hybrid DFT (HSE06) predicts that AgCd2AlSe4 (100) (space group I-42m) (d_slab = 6.0 Å) has an EA of 4.3 eV.
PET-OMAD-S (machine-learned potential) predicts that a substitutional N impurity at the Te site (N_Te) (site 2 of 2) in mitrofanovite Pt3Te4 (space group R-3m) (1 out of 16) has a substitutional energy of 3.2 eV.
DFT (r2SCAN) predicts that La4Ni3O8 (space group Fmmm) (remark: doubtful: a missing or small moment may come from starting with too little spin, or none) has an a-axis length of 5.558 Å, a b of 5.560 Å and a cell parameter along the c axis of 26.31 Å.
hybrid DFT (HSE06) gives Co3Tl2O8 (space group C2/m) a maximum atom-resolved spin moment of 0.300 Bohr magnetons.
hybrid DFT (HSE06) predicts that the (11-20) surface of MgIr2Zn6 (space group R-3m) (7.3 Å film) has a calculated band-gap energy of 0.0 eV.
DFT-PBEsol predicts that a (0001) surface slab of CrAl3 (~9 Å thick, outermost Al replaced by In) has a mean density of states in a window of roughly ±0.2 eV centred on EF of 0.619 states/eV per atom, a spin polarization near the Fermi level of 19.10 % and a maximum atom-resolved spin moment of 2.386 Bohr magnetons.
SG4 gives Pd4Ag3 (001) (space group I4/mmm) (d_slab = 14.0 Å) (remark: doubtful: it includes the strain energy of another functional's geometry) a surface energy γ of 1.1 J/m2.
hybrid DFT (HSE06) predicts that a substitutional Cd impurity at the Zn site (Cd_Zn) in a sheet of ZnMoO4 (1 out of 6) has a calculated widest gap in the density of states around EF of 4.448 eV and a calculated HOMO-LUMO energy gap ΔEHL of 4.448 eV.